Calculated properties

compound	space group	theory	result
dihafnium selenide (Hf$_{2}$Se)	P6$_{3}$/mmc	DFT-r2SCAN	surface energy γ of the lowest-energy face in its most stable termination 1.26 J/m²; Φ (lowest-energy face, lowest-energy termination) 4.91 eV
Mn2Fe3Al4	P-3m1	DFT-r2SCAN	surface energy γ of the lowest-energy face in its most stable termination 1.65 J/m²; Φ (lowest-energy face, lowest-energy termination) 4.49 eV
ordered In$_{0.5}$Al$_{0.5}$O	R$\bar{3}$m	DFT-r2SCAN	surface energy γ of the lowest-energy face in its most stable termination 0.56 J/m²; Φ (lowest-energy face, lowest-energy termination) 3.90 eV
GaSn$_{2}$Bi	I$\bar{4}$2d	r2SCAN+rVV10	surface energy γ of the lowest-energy face in its most stable termination 0.40 J/m²
Zr$_{2}$MoPd	Fm$\bar{3}$m	r2SCAN+rVV10	surface energy γ of the lowest-energy face in its most stable termination 1.73 J/m²; Φ (lowest-energy face, lowest-energy termination) 3.96 eV
ZrTaC$_{2}$	R$\bar{3}$m	DFT (LDA)	surface energy γ of the lowest-energy face in its most stable termination 1.95 J/m²; Φ (lowest-energy face, lowest-energy termination) 3.76 eV
Ti3PdAl4	P4/mmm	DFT-r2SCAN	surface energy γ of the lowest-energy face in its most stable termination 1.69 J/m²; Φ (lowest-energy face, lowest-energy termination) 4.59 eV
rock salt thorium monocarbide	Fm$\bar{3}$m	DFT-r2SCAN	surface energy γ of the lowest-energy face in its most stable termination 0.90 J/m²